Calculated properties

1. Pt2BiTe3 in P-3m1, Sn substituting for Bi, 1 in 6: r2SCAN meta-GGA lattice parameter along the a axis 8.151 Å, lattice parameter c 5.411 Å, ⟨d$_{NN}$⟩ (dopant site, 3-fold coordination) 2.758 Å, relative change in mean atomic volume -0.386 %
2. ZnSn$_{2}$PbSe$_{2}$S$_{2}$ in P1: HSE06 hybrid DFT (remark: doubtful: it includes the strain energy of another functional's geometry) ΔE$_{mix}$ vs. Cm PbSn$_{2}$ZnS$_{4}$ and Cm PbSn$_{2}$ZnSe$_{4}$ 3.467 meV atom⁻¹
3. Co$_{2}$ZrY$_{2}$ in Immm: DFT (PBEsol) D(E) averaged from about 0.2 eV below to about 0.2 eV above E$_{F}$ 0.877 states/eV per atom, Hill shear modulus 35.72 GPa, Young's modulus (Voigt–Reuss–Hill average) 95.28 GPa, ν$_{VRH}$ 0.334, longitudinal wave velocity of the polycrystalline aggregate 4.678 km/s, transverse acoustic velocity v$_{T}$ in polycrystalline form 2.337 km/s
4. K2TlVSe4 in I-42m: r2SCAN meta-GGA electron band mass 1.28 mₑ
5. RhNiCu2 in C2/m, (010) surface, 5.1 Å film: DFT (PBEsol) work function 4.66 eV
6. Co3Si in P63/mmc, Ti substituting for Si, 1 in 6: r2SCAN meta-GGA substitution energy E$_{sub}$ 0.45 eV
7. HgCd$_{2}$S$_{2}$Te in Imm2, (010) surface, film thickness 12.9 Å: MGGAC calculated band gap 1.47 eV
8. V2MnBr6 in C2/m, sheet, 2 layers: r2SCAN+rVV10 (remark: not the ground state; doubtful) directionally averaged hole effective mass (harmonic mean) 5.192 mₑ
9. Ga$_{2}$Ir$_{2}$Ta$_{2}$Zr in R$\bar{3}$m, neutral Ir-on-Ta antisite, supercell of 28 atoms: MS0 D(E) averaged from about 0.4 eV below to about 0.4 eV above E$_{F}$ 0.444 states/eV per atom
10. ZnO in R3m, (11$\bar{2}$0) surface, film thickness 9.7 Å: HISS calculated minimum direct band gap 3.697 eV; vs lab value: bulk ZnO (wurtzite, P63mc): band gap = 3.35 eV (300 K, direct)
11. Zr3Pd2Al in P4/mmm: PET-MAD-S 1.6 (machine-learned potential) (remark: doubtful: it relaxed to a cell whose proportions differ from the given one's by over 8%; without LO-TO splitting) ω$_{max}$(Γ) 311 cm-1
12. CoIrSrB$_{2}$ in I$\bar{4}$m2, (100) surface, film thickness 7.5 Å: BEEF-vdW (remark: doubtful: it includes the strain energy of another functional's geometry) surface energy per unit area 1.84 J m⁻²
13. Cu$_{4}$Pt$_{5}$ in P1, neutral missing Pt atom (site 2 of 5), supercell of 36 atoms: r2SCAN meta-GGA D(E) averaged from about 0.4 eV below to about 0.4 eV above E$_{F}$ 0.759 states/eV per atom
14. Ga$_{4}$InTe$_{7}$ in Pmn2$_{1}$, neutral missing Te atom (site 3 of 4), supercell of 24 atoms: DFT-LDA (remark: doubtful) total spin moment m$_{s}$ of the cell 0.100 μ_B, maximum atom-resolved spin moment 0.041 μ_B
15. Al$_{9}$TaTi$_{2}$ in C2/m, (100) surface, film thickness 20.5 Å: BEEF-vdW D(E) averaged from about 0.2 eV below to about 0.2 eV above E$_{F}$ 0.482 states/eV per atom
16. In$_{6}$MgCa$_{2}$ in P$\bar{3}$m1: HSE06 hybrid DFT (remark: doubtful) D(E) averaged from about 0.2 eV below to about 0.2 eV above E$_{F}$ 0.329 states/eV per atom
17. AlInBP$_{3}$ in Imm2, (010) surface, film thickness 9.2 Å: TASK (remark: doubtful: so small a gap may close between the k-points) calculated band gap 0.03 eV
18. Cu$_{6}$NiPt in C2/m: r2SCAN meta-GGA lattice parameter along the a axis 7.980 Å, b lattice parameter 3.649 Å, lattice parameter c 7.314 Å
19. ZrVS4 in Pc, Br substituting for S (site 3 of 4), 1 in 16: DFT (PBEsol) D(E) averaged from about 0.4 eV below to about 0.4 eV above E$_{F}$ 0.300 states/eV per atom, spin polarization near the Fermi level 80.40 %, total spin moment m$_{s}$ of the cell 5 μ_B, maximum atom-resolved spin moment 1.299 μ_B
20. Pd$_{2}$NpSi$_{2}$ in I4/mmm, (100) surface, film thickness 4.0 Å: PBEsol+SOC (remark: not the ground state) work function 4.25 eV
21. La$_{6}$GeSe$_{5}$ in C2/m, (010) surface, film thickness 12.8 Å: r2SCAN meta-GGA average nearest-neighbor distance ⟨d$_{NN}$⟩ 3.006 Å, separation of the film's two opposite outermost atomic planes 10.93 Å, minimum distance between any two atoms 2.909 Å
22. CuTi$_{10}$Sb$_{5}$ in C2, neutral missing Sb atom (next to 10 Ti), supercell size: 32 atoms, reference: pure elements: HSE06 hybrid DFT (remark: doubtful: it includes the strain energy of another functional's geometry) energy of formation 4.42 eV
23. BiCu$_{2}$AgF$_{8}$ in I422, neutral Ag-on-Cu antisite, supercell of 24 atoms: SCAN+rVV10 (remark: doubtful: a missing or small moment may come from starting with too little spin, or none) total spin moment m$_{s}$ of the cell 2.004 μ_B
24. Sn3Si4C3 in P1, neutral C vacancy (site 3 of 3), 30-atom cell: SCAN+rVV10 D(E) averaged from about 0.4 eV below to about 0.4 eV above E$_{F}$ 0.191 states/eV per atom